optB88-vdW predicts that Ti4Co3Cu in Pmmm, orthorhombic (remark: doubtful: it includes the strain energy of another functional's geometry) has a formation energy per atom of -0.33 eV/atom.
RPA@r2SCAN gives Cs3H2F in P-3m1, trigonal a formation energy per atom of -1.13 eV/atom.
r2SCAN+rVV10 gives Ti2Ir in I4/mmm, tetragonal a formation energy per atom of -0.80 eV/atom.
PET-OMat-S (machine-learned potential) gives SbRh3 in Pm-3m, cubic (-1.2% biaxial strain in the (001) plane) a lowest q = 0 optical phonon frequency ν_opt (minus sign if imaginary) of 115.1 cm^-1.
DFT (r2SCAN) gives Cs2AcLaTeS3 in Pm, monoclinic (on the lattice of Cs2AcLaSeS3) a static dielectric constant κ of 11.6.
PET-OMAD-S (machine-learned potential) predicts that ScPd2Ga2 in P-3m1, trigonal has an average volume per atom of 17.3 Å^3/atom.
OFR2 predicts that Sr2NiAl2Ga in P-6m2, hexagonal (on the lattice of Sr2PdAl2Ga) has a DOS within ~0.2 eV of E_F of 0.732 states/eV per atom.
r2SCAN+D3(BJ)-ATM predicts that K2PdH6 in Fm-3m, cubic has a m_e* of 0.58 m_e.
DFT (r2SCAN) predicts that Ta5VC3 in P3m1, trigonal has a phonon-induced electrical resistivity parallel to the basal plane at 300 K of 22.34 uOhm cm, a phonon resistivity ρ_ph parallel to c at T = 300 K of 21.25 uOhm cm, an electron-phonon mass enhancement parameter λ of 0.218 and a mean free path of electrons at 300 K of 13.70 nm.
PBEsol+SOC gives HfZr2Co6Sn3 in Immm, orthorhombic a DOS within ~0.4 eV of E_F of 0.490 states/eV per atom, a largest local spin magnetic moment μ_spin of 1.068 μB and a magnitude of the largest atomic orbital magnetic moment of 0.056 μB.
DFT (r2SCAN) gives PdCo3Si4 in R3, rhombohedral an average volume per atom of 11.4 Å^3/atom.
r2SCAN+D3(BJ) predicts that TiNBr in R-3m, rhombohedral (-2% uniaxial strain along [11-20]) has a lattice constant c of 28.50 Å, a density ρ of 4.928 g/cc, an avg. NN distance r_NN of 2.240 Å, a min. Ti–1NN distance of 1.996 Å, a distance from Ti to its farthest first-shell neighbor of 2.021 Å and a mean strain normal to the load axis of 0.600 %.
r2SCAN+D3(BJ)-ATM gives ordered MgCl0.5I1.5 in Pm, monoclinic an average volume per atom of 32.2 Å^3/atom.
DFT (LDA) gives ordered Ba0.5Sr1.5ZnAsSb in Pm, monoclinic a ΔH_mix relative to Ba2ZnAsSb (P21/m) and Sr2ZnAsSb (P21/m) of 4.030 meV/atom.
hybrid DFT (HSE06) gives Ba2CuO3 in Immm (+0.5% uniaxial strain along [001]) an average volume per atom of 17.0 Å^3/atom.
DFT-PBEsol gives SnSi5 in C2/m, monoclinic a B_0 of 81 GPa.
HSE06+D3(BJ) gives RhO2F6 in P-1 (at 4 GPa) a largest local spin magnetic moment μ_spin of 1.360 μB.
DFT-PBEsol gives YSc3Cu4 in P4/mmm a B_0 of 92 GPa.
DFT-PBEsol gives Cs2Cd2SnTe4 in C2/m, monoclinic a formation energy per atom of -0.65 eV/atom.
SevenNet-0 (machine-learned potential) gives ordered In1.5Ga0.5S2Te in Cm, monoclinic (remark: without LO-TO splitting) a highest Γ-point phonon frequency of 363 cm^-1.
DFT (r2SCAN) predicts that CsAuSe2O8 in P-1, triclinic (remark: without LO-TO splitting) has a highest Γ-point phonon frequency of 968 cm^-1.
DFT (LDA) gives ordered Si0.5Ge0.25Sn0.25 in P3m1, trigonal a lowest q = 0 optical phonon frequency ν_opt (minus sign if imaginary) of 48.31 cm^-1.
r2SCAN+SOC gives La4Cd3Ga in R-3m, rhombohedral a calculated band gap E_g of 0.00 eV.
hybrid DFT (HSE06) gives Y2Pt3PdAl2 in P3m1, trigonal a DOS within ~0.2 eV of E_F of 0.413 states/eV per atom.
DFT (r2SCAN) gives Fe3GaSb2 in P6/mmm, hexagonal a calculated band gap E_g of 0.00 eV.
DFT (LDA) predicts that Sr4As2BrI in R-3m has an average volume per atom of 32.0 Å^3/atom.
MACE-MPA-0 (machine-learned potential) predicts that MgZr3N4 in I4/mmm, tetragonal has a lowest q = 0 optical phonon frequency ν_opt (minus sign if imaginary) of 143.6 cm^-1.
PBEsol+DMFT gives CuC4N2H4Cl2 in C2/m, monoclinic (at 1.5 GPa) a highest long-lived on-site d-electron moment in the paramagnetic (PM) phase of 0.734 μB and a largest equal-time local magnetic moment of any d shell of 0.875 μB.
optB88-vdW predicts that RuAl3 in P42/mnm, tetragonal (remark: doubtful: it includes the strain energy of another functional's geometry) has a formation energy per atom of -0.54 eV/atom.
r2SCAN+SOC predicts that Pb3ZnS2Se2 in R3m, rhombohedral has a directionally averaged hole effective mass (harmonic mean) of 0.414 m_e.
hybrid DFT (HSE06) gives W3Si4 in I4/mmm an average volume per atom of 13.7 Å^3/atom.
MACE-MPA-0 (machine-learned potential) gives SrRhGa in P4/nmm, tetragonal (+0.75% biaxial strain in the (001) plane) a strain energy per atom of 0.717 meV/atom and an average in-plane normal stress (+ tensile, − compressive) of 0.613 GPa.